First-principles data

We ran DFT-LDA on a V_{Ag}^{0} center (site 3 of 4) in Ag7Al (P-1) (24-atom supercell, Ag-rich conditions) (remark: doubtful: it includes the strain energy of another functional's geometry) and found that its defect formation energy is 1.2 eV.
We ran DFT (PBEsol) on a Ca_{Co}^{0} center in CaCoAsO4F (C2/c) (32 atoms per supercell, pure elements as reference) and found that its defect formation energy is -5.6 eV.
We ran optPBE-vdW on a Pd_{i}^{0} center in BaPdBiSb (P2_1/m) (32 atoms per supercell, pure elements as reference) (remark: doubtful: it includes the strain energy of another functional's geometry) and found that its defect formation energy is 0.1 eV.
We ran HSE06 hybrid DFT on a V_{Ba}^{0} center (next to 4 Au and 8 Zn) in Ba2AuZn3 (Fmmm) (36 atoms per supercell, pure elements as reference) (remark: doubtful: it includes the strain energy of another functional's geometry) and found that its defect formation energy is 2.5 eV.